## AgYF2I2 (space group No. 160), at the lattice parameters of NaYF2I2
PBE+D3(BJ) results
mean nearest-neighbour (NN) spacing: 2.501 Å
mean distance between the silver site and the 6 closest atoms: 2.882 Å

## CrVO4 (chromium vanadate) (space group No. 63), at the lattice parameters of CrPO4
r2SCAN meta-GGA results
magnetization M: 0.50 μB/atom

## ordered MoS0.25Se1.75 (space group No. 156)
r2SCAN+D3(BJ) results
mean atomic volume: 20.1 Å^3/atom

## VCuCl2F (space group C2/m), at 4.5 GPa
DFT (PBEsol) results
remark: doubtful: it relaxed to a cell whose proportions differ from the given one's by over 8%
magnetization M: 0.00 μB/atom

## Sb3AlPAs3 (space group No. 6), at the lattice parameters of In3AlPAs3
DFT (PBEsol) results
density of electronic states g(E) within roughly 0.2 eV on either side of the Fermi level: 0.397 states/eV per atom

## FeP (iron monophosphide) (space group No. 194)
WC results
density of electronic states g(E) within roughly 0.2 eV on either side of the Fermi level: 0.861 states/eV per atom
Fermi velocity averaged over the Fermi surface: 3.167 10⁵ m/s

## La2YAlO6 (space group No. 156)
SCAN results
harmonic average of the effective mass of holes over crystal directions: 3.664 m0

## TaWS2Se2 (space group No. 156), under biaxial strain of +1.5% in the (0001) plane
vdW-DF-C09 results
remark: doubtful: the average over energy may be far from the value at the Fermi level itself, and can even change the other way
density of electronic states g(E) within roughly 0.2 eV on either side of the Fermi level: 0.453 states/eV per atom

## Hf4TiSe10, sheet, -1% biaxial strain in its plane
r2SCAN meta-GGA results
electron affinity (EA): 5.32 eV

## NbMoCN (space group No. 156)
MACE-MPA-0 (machine-learned potential) results
C44: 117.5 GPa
VRH Poisson's ratio: 0.329
longitudinal sound velocity vl (polycrystalline): 7.776 km s⁻¹
polycrystalline shear wave velocity: 3.928 km s⁻¹
Debye temperature derived from elastic moduli: 593.5 K

## Ca2PbCl6 (space group P-3m1)
SevenNet-0 (machine-learned potential) results
heat of formation: -2.04 eV per atom

## ZrF (zirconium monofluoride) (space group No. 166)
optB88-vdW results
remark: doubtful
density of electronic states g(E) within roughly 0.2 eV on either side of the Fermi level: 0.200 states/eV per atom

## AgGaSeTe (space group No. 8)
rev-vdW-DF2 results
ρ_calc: 6.916 g/cm³
mean nearest-neighbour (NN) spacing: 2.680 Å
length of lattice vector a: 11.92 Å
unit-cell parameter b: 3.963 Å
lattice constant c: 4.114 Å
β (conventional cell): 108.4 °

## V2Se8I (space group No. 97), +1.5% [110] uniaxial strain
PET-MAD-S 1.6 (machine-learned potential) results
mean atomic volume: 27.2 Å^3/atom

## LiNbO3 (lithium niobate) (space group No. 14), +3% [010] uniaxial strain
DFT (PBEsol) results
length of lattice vector a: 6.091 Å
unit-cell parameter b: 8.437 Å
lattice constant c: 9.358 Å
ρ_calc: 4.084 g/cm³
mean nearest-neighbour (NN) spacing: 1.907 Å
d_min(Li–first shell): 1.906 Å
experimental value: unstrained LiNbO3 (trigonal 3m, R3c): density 4.64 g/cm³ (single crystal)

## ordered In0.5Ga0.5Se0.5Te0.5 (space group No. 69), +2.4% [100] uniaxial strain
DFT (PBE) results
length of lattice vector a: 6.800 Å
unit-cell parameter b: 11.69 Å
lattice constant c: 11.91 Å
ρ_calc: 5.490 g/cm³
mean nearest-neighbour (NN) spacing: 2.761 Å
d_min(Ga–first shell): 2.476 Å

## VReS3Se (space group No. 156)
DFT-LDA results
remark: doubtful: it includes the strain energy of another functional's geometry
heat of formation: -0.76 eV per atom

## antiperovskite Ca3SnO, strained +6.75% in shear between [001] and [110]
DFT (PBEsol) results
strain-induced change in total energy: 16.67 meV/atom
shearing stress (τ): 3.640 GPa

## hexagonal vanadium diboride, under biaxial strain of -3% in the (0001) plane
DFT (PBEsol) results
calculated band gap: 0.00 eV
experimental value: unstrained VB2 (P6/mmm): band gap 0 eV (a metal, no gap)

## CuNiAl3 (space group P3m1), on the lattice of PtNiAl3
DFT (PBE) results
ρλ along the c-axis: 19.21 10⁻¹⁶ Ω m²

## Pb2LaNbO6 (space group No. 225)
PBE+rVV10L results
remark: doubtful: it includes the strain energy of another functional's geometry
heat of formation: -2.19 eV per atom

## ordered In0.75Ga0.25Te0.25Se0.75 (space group No. 156), +2% [0001] uniaxial strain
PBE+D3(BJ) results
length of lattice vector a: 4.036 Å
lattice constant c: 17.07 Å
ρ_calc: 5.370 g/cm³
mean nearest-neighbour (NN) spacing: 2.657 Å
d_min(Ga–first shell): 2.629 Å
distance from gallium to the furthest atom in its first coordination sphere: 2.673 Å

## calcite-type scandium borate, biaxially strained by +3.6% in the (0001) plane, cell otherwise fixed
DFT (PBE) results
mean nearest-neighbour (NN) spacing: 1.565 Å
d_min(B–first shell): 1.404 Å
distance from boron to the furthest atom in its first coordination sphere: 1.404 Å

## TiSi2 (titanium disilicide) (space group No. 225)
DFT (PBE) results
remark: doubtful: the cell is unstable against strain in DFT
C11: 4.16 GPa
C12: 133.3 GPa
C44: -36.98 GPa